Crystal, Case, Theory, Remark, Result
α-cristobalite SiO₂(101) surface with a single-silanol density of 4.9 nm⁻², "reaction O-Hf(NEtMe)3* + H2O2 → O-Hf(NEtMe)2(OOH)* + HNEtMe (co-reactant's ligand exchange; following O-H* + Hf(NEtMe)4 → O-Hf(NEtMe)3* + HNEtMe; the grafted Hf is bonded to one O and one OH of the surface), cell cross-section 1.63 nm² parallel to the surface", RPBE//r2SCAN+rVV10, r2SCAN+rVV10 missed its lab check on barriers; a barrierless path may exist, "forward reaction barrier from the adsorbed state 0.35 eV; transition state energy with respect to the isolated reactants 0.02 eV; ΔE‡_rev (adsorbed products) 0.64 eV; max(E_j − E_i) over all states i and later states j of the reaction path, including the desorbed state 0.35 eV"
clean Si(001)-2×1, "reaction SiH3Cl(g) → SiH2Cl* + H* (dissociative adsorption) at facing atoms of two dimer rows (bare Si and bare Si), 2.36 nm² cell", transition-state theory on HSE06-D3(BJ)//r2SCAN+rVV10, r2SCAN+rVV10 missed its lab check on barriers, log10 of the reaction rate per free site (s⁻¹) from the gas phase at 1 Torr and 600 °C 4.4; log10 of the reaction rate per free site (s⁻¹) from the gas phase at 1 Torr and 800 °C 4.0; log10 of the reaction rate per free site (s⁻¹) from the gas phase at 1 Torr and 1000 °C 3.7
interstitial H in amorphous In-Zn oxide (In:Zn = 1:1), -, HSE, "a learned potential made the glass; the activation energy is too high, to judge by measurements", "σ_Em,LR over samples, from the deepest site, q = +1 0.13 eV"
single gas-phase pair of neutral He and Ir atoms, "zero of energy at infinitely separated atoms, lowest electronic state obtained", scalar-relativistic MP2, "not checked against measurements; lacks spin-orbit coupling, which matters here", pair interaction energy at an interatomic distance of 0.6 Å 139.6 eV; pair interaction energy at an interatomic distance of 0.7 Å 79.89 eV; pair interaction energy at an interatomic distance of 0.8 Å 46.72 eV; pair interaction energy at an interatomic distance of 0.9 Å 27.39 eV; pair interaction energy at an interatomic distance of 1 Å 15.89 eV; pair interaction energy at an interatomic distance of 1.1 Å 9.070 eV